Computed values

[HSE06-D3(BJ)//r2SCAN+rVV10 with a ωB97M-V cluster correction] amorphous SiO2 surface with 4.1 fluorine atoms per square nanometer, etch step (*O)2SiF2 + H(g) → (*O)SiHF2 + *O• (H• breaking the Si-O back bond, from the Si side), Si–F = 1.56/1.58 Å and Si–O = 1.60/1.61 Å for one Si of the site before scission of its 1.60 Å bond, 1.45 nm² supercell (remark: not checked against measurements; one patch of a glass that a learned potential made; one site of one small amorphous model; the surface is metastable, as it has a lower form): pre-reaction adsorption energy (negative = favorable) = 0.03 eV, ΔE (separated reactants → product) = 1.97 eV
[r2SCAN with semicore states] reduced-density amorphous InGaZnO4 (ρ = 5.24 g cm⁻³), Zn atom (bonded to 5 O at 1.91 to 2.21 Å), pristine structure from quench run 1 (remark: such values missed their lab check; a learned potential made the glass): QCC C_Q for Zn-67 = -28.3 MHz